First-principles data

* hexagonal La2O3 (space group P-3m1), Al on La's site, net spin 0 μB at charge 0 and 1 μB at charge -1: HSE06 (remark: depends on the cell's size; such values missed their lab check) lattice relaxation energy in charge state 0, starting from the relaxed structure of charge state -1 1.05 eV, Huang–Rhys factor in charge state 0, starting from the geometry of charge state -1 33, effective mode energy in charge state 0, one-dimensional 0/-1 configuration coordinate 26 meV, effective mode energy in charge state -1, one-dimensional 0/-1 configuration coordinate 25 meV
* bond cleavage in Si2H6* giving SiH3SiH2* + H* on Si-terminated C54-TiSi2(111) after preadsorption of 10.3 Cl atoms nm⁻², 1.36 nm² cell: r²SCAN+rVV10//rev-vdW-DF2 (remark: the same calculation in rev-vdW-DF2 missed its lab check on clean surfaces' barriers; the layer has a lower arrangement that the search missed; the barrier may be too high, as the path starts above the reactants' lowest state; the surface itself rearranges; counts from the reactant's rearranged layer; the top may be too high, as its layer is in a higher form than the reactant's; may include a further rebuilding of the surface) transition-state energy relative to the gas-phase reactant 1.35 eV
* alpha-quartz silica, oxygen–silicon divacancy (Va_O–Va_Si), net spin 0 μB at charge 0 and 1 μB at charge -1, in a metastable form at charge -1: DD-r²SCAN (remark: a lower electronic state was found; such values missed their lab check) lattice relaxation energy in charge state 0, starting from the relaxed structure of charge state -1 4.53 eV, lattice relaxation energy in charge state -1, starting from the relaxed structure of charge state 0 5.00 eV
* hydroxylated wurtzite ZnO(0001), with 5.6 bridging OH per nm², surface Zn atom (bonded to 5 O; 1.2 Å below the adsorbate-free surface's top heavy atom; one of 2 alike) beside reacted EtSH (split into C2H5S (on Zn) and H (on O)), coverage 0.92 per nm²: HSE06 ΔSCF on r²SCAN+rVV10 geometries (remark: its lab check passed, but had no case like this; the slab has an unscreened polarization field; the slab's own field lowers the top's lines by roughly 0.2 eV against the substrate's; its calibration, in a metal, may not carry over; other products may be lower) Zn 2p3/2 XPS binding energy referred to the vacuum level of the surface before adsorption and calibrated to a single measured peak 1024.30 eV
* antimony-doped ZrO2 in the polar Pca2_1 phase, Sb on 18.8% of cation sites with compensating V_O on 4.69% of O sites, stress-free, one quasi-random Zr26Sb6O61 cell, single domain, axis 1 the long one and 3 along the polarization as counted from fluorite: HSE06 (remark: not checked against measurements) stiffness tensor element c11 221 GPa, stiffness tensor element c22 260 GPa, stiffness tensor element c33 282 GPa, stiffness tensor element c23 80 GPa, stiffness tensor element c13 49 GPa, stiffness tensor element c12 71 GPa
* pristine β-Si3N4(0001), band of the symmetric C-H stretch of CH2 bonded to C and N (one mode per cell) at the reacting site after the step Hf(NEtMe)4 → Hf(NEtMe)3* + NEtMe*, 1.5 nm² cell: PBEsol (remark: such values missed their lab check in r2SCAN+rVV10; the product may have lower forms) harmonic frequency 2807 cm-1
* Si dangling bond back-bonded to three Si atoms near the HfSiO4/Si(001) interface, 0.7 Å into the Si from interface 1, the upper (001) face of Si against HfSiO4: r²SCAN (remark: one site in one model; the same calculation in HSE06 failed its lab check) Fermi energy relative to the Si VBM at which charge states 0 and -1 are equally stable 0.67 eV
* bare monoclinic HfO2(-111), reaction MoF6 → MoF5* + F* (dissociative adsorption), 1.31 nm² cell: r²SCAN+rVV10 (remark: the saddle covers only a later part of the step) Bader charge on the reacting O atom in the transition state -1.33 e, Bader charge on the reacting Hf atom in the transition state 2.74 e, Bader charge on the reacting Mo atom in the transition state 3.00 e, Bader charge on the reacting F atom in the transition state -0.77 e
* gaseous FeCpMe(CO), name: carbonyl(cyclopentadienyl)(methyl)iron: B2GP-PLYP-D3(BJ)//ωB97X-D3(BJ) (remark: not checked against measurements; a ground state's spin is unsure; spin-contaminated) adiabatic ionisation energy 7.50 eV
* free pair of neutral nickel and rhodium atoms, lowest electronic state found, head-on collision, by centre-of-mass energy: scalar-relativistic LDA (remark: not checked against measurements) distance of closest approach at 1 eV 1.589 angstrom, distance of closest approach at 3 eV 1.538 angstrom, distance of closest approach at 10 eV 1.418 angstrom, distance of closest approach at 30 eV 1.248 angstrom, distance of closest approach at 100 eV 1.024 angstrom, distance of closest approach at 300 eV 0.810 angstrom
* barium-doped Hf0.25Zr0.75O2 in the polar Pca2_1 phase, Ba on 6.25% of cation sites with compensating V_O on 3.12% of O sites, stress-free, one quasi-random Zr23Hf7Ba2O62 cell, single domain, axis 1 the long one and 3 along the polarization as counted from fluorite: HSE06 (remark: not checked against measurements) stiffness tensor element c44 82 GPa, stiffness tensor element c55 66 GPa, stiffness tensor element c66 91 GPa
* gaseous CrF4, name: chromium tetrafluoride: B2GP-PLYP-D3(BJ)//ωB97X-D3(BJ) (remark: not checked against measurements) vertical ionization energy 11.77 eV, adiabatic ionisation energy 11.55 eV, electron affinity (vertical) 2.09 eV, adiabatic electron affinity 3.36 eV, vertical electron detachment energy of the anion 4.46 eV